Simulation summary

Within r2SCAN on r2SCAN+rVV10 geometries, a Cl atom (in Cl3H3MoN2; bonded to Mo; one of 2 alike) of the adsorbed product of the step O-MoCl4* + N2H4 → O-MoCl3(NHNH2)* + HCl (earlier: MoCl5 binds at O-H and loses Cl as HCl) on OH-terminated α-cristobalite SiO2(101) bearing 4.9 single Si–OH groups per square nanometer (surface coverage 0.61 nm⁻²) (remark: the product may have lower forms) is found to have a Bader charge of Cl (ground state) of -0.50 e, a Bader charge of Cl (with the core hole, counting its charge) of 0.10 e, an adsorbate's gain of Bader electrons with the core hole (which overstates the charge transfer) of 0.17 and a range of the initial-state Cl 2p3/2 shifts over the like atoms (highest less lowest) of 0.08 eV.

Within r2SCAN on r2SCAN+rVV10 geometries, a Cl atom (bonded to Sn, and to Ru of the surface; Cl-Sn 2.73 Å, Cl-surface Ru 2.48 Å) of intact adsorbed SnCl4 on bare, unpassivated (110) RuAl (surface coverage 1.00 nm⁻²) (remark: partly dissociated, with a bond stretched by over 18%; at best metastable, as a reacted form is lower) is found to have a Bader charge of Cl (ground state) of -0.59 e, a Bader charge of Cl (with the core hole, counting its charge) of -0.04 e and an adsorbate's gain of Bader electrons with the core hole (which overstates the charge transfer) of 0.61.

Within r2SCAN on r2SCAN+rVV10 geometries, a Cl atom (bonded to Si of the surface; one of 2 alike) of reacted MoOCl4 (split into Cl2MoO (on Si) and 2 × Cl (on Si)) on clean Si(100)-p(2×2) with buckled dimers (surface coverage 0.85 nm⁻²) (remark: other products may be lower) is found to have a Bader charge of Cl (ground state) of -0.75 e, a Bader charge of Cl (with the core hole, counting its charge) of -0.03 e, an adsorbate's gain of Bader electrons with the core hole (which overstates the charge transfer) of 0.19 and a range of the initial-state Cl 2p3/2 shifts over the like atoms (highest less lowest) of 0.17 eV.

Within r2SCAN on r2SCAN+rVV10 geometries, a Cl atom (bonded to Ti; accepting an H bond from O; one of 4 alike) of intact adsorbed TiCl4 on hydroxylated α-Al2O3(0001) surface with 15.3 bridging OH groups per nm² (surface coverage 0.73 nm⁻²) is found to have a Bader charge of Cl (ground state) of -0.59 e, a Bader charge of Cl (with the core hole, counting its charge) of 0.05 e, an adsorbate's gain of Bader electrons with the core hole (which overstates the charge transfer) of 0.19 and a range of the initial-state Cl 2p3/2 shifts over the like atoms (highest less lowest) of 0.38 eV.

A Cl atom (bonded to Si and Co of the surface) of reacted ZrCl4 (split into Cl3Zr (on Co and Si) and Cl (on Co and Si)) on clean Si-Co-Si trilayer-terminated CoSi2(111) (surface coverage 0.91 nm⁻²) was studied in r2SCAN on r2SCAN+rVV10 geometries (remark: other products may be lower), where its Bader charge of Cl (ground state) equals -0.66 e, its Bader charge of Cl (with the core hole, counting its charge) equals -0.08 e and its adsorbate's gain of Bader electrons with the core hole (which overstates the charge transfer) equals 0.49.

Within r2SCAN on r2SCAN+rVV10 geometries, a Cl atom (in ClH2Si; bonded to Si, and to Zn of the surface) of reacted SiH2Cl2 (split into ClH2Si (on O and Zn) and Cl (on Ga)) on pristine surface of amorphous InGaZnO4 (surface coverage 0.86 nm⁻²) (remark: one small patch, and a learned potential made the glass; other products may be lower) is found to have a Bader charge of Cl (ground state) of -0.74 e, a Bader charge of Cl (with the core hole, counting its charge) of -0.01 e and an adsorbate's gain of Bader electrons with the core hole (which overstates the charge transfer) of 0.19.

A Cl atom (in Cl2MoO; bonded to Mo) of the adsorbed product of the step MoO2Cl2 → MoOCl2* + O* on bare Co(0001) (coverage 1.19 per nm²) was studied in r2SCAN on r2SCAN+rVV10 geometries (remark: the product may have lower forms), where its Bader charge of Cl (ground state) equals -0.51 e, its Bader charge of Cl (with the core hole, counting its charge) equals 0.02 e and its adsorbate's gain of Bader electrons with the core hole (which overstates the charge transfer) equals 0.81.

Within r2SCAN on r2SCAN+rVV10 geometries, a Cl atom (bonded to Hf of the surface) of the adsorbed product of the step SiMe3Cl → SiMe3* + Cl* on bare m-HfO2(-111) surface (surface coverage 0.76 nm⁻²) (remark: the product may have lower forms) is found to have a Bader charge of Cl (ground state) of -0.70 e, a Bader charge of Cl (with the core hole, counting its charge) of 0.05 e and an adsorbate's gain of Bader electrons with the core hole (which overstates the charge transfer) of 0.22.

Within r2SCAN on r2SCAN+rVV10 geometries, a Cl atom (bonded to Ta; Cl-Ta 2.34 Å) of intact adsorbed TaCl5 on 0.25 ML O(fcc)/Ir(111)-(2×2) (surface coverage 0.98 nm⁻²) (remark: at best metastable, as a reacted form is lower; a bond of the surface opens) is found to have a Bader charge of Cl (ground state) of -0.55 e, a Bader charge of Cl (with the core hole, counting its charge) of 0.05 e and an adsorbate's gain of Bader electrons with the core hole (which overstates the charge transfer) of 0.69.

A Cl atom (bonded to Ta) of intact adsorbed TaCl5 on bare Rh(111) (coverage 1.01 per nm²) was studied in r2SCAN on r2SCAN+rVV10 geometries, where its Bader charge of Cl (ground state) equals -0.56 e.

Within r2SCAN on r2SCAN+rVV10 geometries, a Cl atom (bonded to B, and to 2 Ru of the surface) of intact adsorbed BCl3 on (0001) face of ruthenium with 25% of its hcp hollows filled by oxygen in a 2×2 superstructure (surface coverage 0.99 nm⁻²) (remark: at best metastable, as a reacted form is lower) is found to have a Bader charge of Cl (ground state) of -0.54 e, a Bader charge of Cl (with the core hole, counting its charge) of -0.04 e and an adsorbate's gain of Bader electrons with the core hole (which overstates the charge transfer) of 0.63.

Within r2SCAN on r2SCAN+rVV10 geometries, a Cl atom (bonded to 3 Cu of the surface) of the adsorbed product of the step MoOCl4 → MoOCl3* + Cl* on clean Cu(111) (surface coverage 1.14 nm⁻²) (remark: may be in another magnetic state; the product may have lower forms) is found to have a Bader charge of Cl (ground state) of -0.51 e, a Bader charge of Cl (with the core hole, counting its charge) of -0.01 e and an adsorbate's gain of Bader electrons with the core hole (which overstates the charge transfer) of 0.56.

Within r2SCAN on r2SCAN+rVV10 geometries, a Cl atom (in Cl3Mo; bonded to Mo, and to 2 Mo of the surface) of the adsorbed product of the step MoCl4* → MoCl3* + Cl* (earlier: MoCl5 dissociates at its bond to Cl) on bare Mo(110) (coverage 0.89 per nm²) (remark: the product may have lower forms) is found to have a Bader charge of Cl (ground state) of -0.65 e, a Bader charge of Cl (with the core hole, counting its charge) of -0.10 e and an adsorbate's gain of Bader electrons with the core hole (which overstates the charge transfer) of 0.62.

Within r2SCAN on r2SCAN+rVV10 geometries, a Cl atom (bonded to 3 W of the surface; one of 3 alike) of reacted MoCl5 (split into Cl2Mo (on W) and 3 × Cl (on W)) on clean W(110) (surface coverage 0.88 nm⁻²) (remark: other products may be lower) is found to have a Bader charge of Cl (ground state) of -0.63 e, a Bader charge of Cl (with the core hole, counting its charge) of -0.12 e, an adsorbate's gain of Bader electrons with the core hole (which overstates the charge transfer) of 0.56 and a range of the initial-state Cl 2p3/2 shifts over the like atoms (highest less lowest) of 0.07 eV.

A Cl atom (bonded to Zr, and to 2 Ni of the surface) of intact adsorbed ZrCl4 on clean (010) face of orthorhombic NiSi (Pnma, shortest axis b) (surface coverage 0.89 nm⁻²) was studied in r2SCAN on r2SCAN+rVV10 geometries (remark: the thin slab distorts; the surface is metastable, as it has a lower form; a bond of the surface opens), where its Bader charge of Cl (ground state) equals -0.58 e, its Bader charge of Cl (with the core hole, counting its charge) equals -0.08 e and its adsorbate's gain of Bader electrons with the core hole (which overstates the charge transfer) equals 0.63.

A Cl atom (bonded to B) of intact adsorbed BCl3 on bare Al(111) (coverage 0.91 per nm²) was studied in r2SCAN on r2SCAN+rVV10 geometries, where its Bader charge of Cl (ground state) equals -0.73 e, its Bader charge of Cl (with the core hole, counting its charge) equals -0.04 e and its adsorbate's gain of Bader electrons with the core hole (which overstates the charge transfer) equals 0.48.

Cl trapped at a vacancy of N in TaN (space group P-62m) (Cl next to 5 Ta and 4 N) was studied in r²SCAN, where its Bader charge of Cl equals -0.99 e and its Bader volume of Cl equals 14.1 Å³.

Within r2SCAN on r2SCAN+rVV10 geometries, a Cl atom (in ClH4HfN2; bonded to Hf; accepting an H bond from N) of the adsorbed product of the step N-HfCl2(NH2)* + NH3 → N-HfCl(NH2)2* + HCl (earlier: HfCl4 binds at N-H and loses Cl as HCl, then NH3 replaces the grafted group's Cl with NH2, releasing HCl) on β-Si3N4(0001) slab terminated by 6.0 NH2 and 6.0 NH per square nanometer of surface (surface coverage 0.67 nm⁻²) (remark: the product may have lower forms) is found to have a Bader charge of Cl (ground state) of -0.76 e, a Bader charge of Cl (with the core hole, counting its charge) of 0.03 e and an adsorbate's gain of Bader electrons with the core hole (which overstates the charge transfer) of 0.22.

A vacancy–Cl defect pair (Va(Se)–Cl(Se)) in 2H-tungsten(IV) selenide (2H polytype, at the measured lattice, charge +1, atom: Cl with 3 W at 2.43 Å, part of the defect) was studied in r²SCAN, where its Bader charge of Cl (ground state) equals -0.55 e.

Within r2SCAN on r2SCAN+rVV10 geometries, a Cl atom (in ClMoO2; bonded to Mo) of the adsorbed product of the step O-H* + MoO2Cl2 → O-MoO2Cl* + HCl on OH/H-terminated AlN(10-10) (one OH on each top-layer Al, one H on each top-layer N) (surface coverage 1.08 nm⁻²) (remark: the surface is metastable, as it has a lower form; the product may have lower forms) is found to have a Bader charge of Cl (ground state) of -0.53 e, a Bader charge of Cl (with the core hole, counting its charge) of 0.12 e and an adsorbate's gain of Bader electrons with the core hole (which overstates the charge transfer) of 0.21.

A Cl atom (bonded to Ti; one of 2 alike) of gaseous dichlorobis(cyclopentadienyl)titanium (TiCp2Cl2) (gas phase, single molecule) was studied in r2SCAN on r2SCAN+rVV10 geometries, where its Bader charge of Cl (ground state) equals -0.62 e and its Bader charge of Cl (with the core hole, counting its charge) equals 0.05 e.

Within r2SCAN on r2SCAN+rVV10 geometries, a Cl atom (bonded to Mo) of intact adsorbed MoO2Cl2 on clean anatase TiO2(101) (surface coverage 0.86 nm⁻²) (remark: partly dissociated, with a bond stretched by over 18%) is found to have a Bader charge of Cl (ground state) of -0.45 e, a Bader charge of Cl (with the core hole, counting its charge) of 0.14 e and an adsorbate's gain of Bader electrons with the core hole (which overstates the charge transfer) of 0.27.